Computed values

Hf2 O6 Ti1 [Pbcn] by r²SCAN, of the electrons alone, at long wavelengths => optical anisotropy Δn 0.099, RI 2.242